1. Ru₃W (P6₃/mmc): r2SCAN, from the Fermi surface ⟨ħω_p⟩ 5.35 eV
2. AuAg₄Cu₃Li₁₆Sb₈ (P4̄m2): r2SCAN+rVV10 E_form -0.49 eV per atom